With ωB97X-D3(BJ), we obtain for gaseous WSCl⁺ (triplet, cation of: chlorosulfidotungsten) an internuclear separation R(W–S) of 2.043 angstrom, an internuclear separation R(W–Cl) of 2.180 angstrom and a θ_Cl-W-S of 110 degrees.